Simulation summary

Within DFT (r2SCAN), TlCuZrS3 (space group Cmcm) is found to have an E above hull of 0.0 meV atom⁻¹, a cohesive energy (E_coh) of 4.60 eV per atom, a theoretical density of 5.81 g/cc and a spin-orbit-corrected formation energy per atom of -1.154 eV per atom.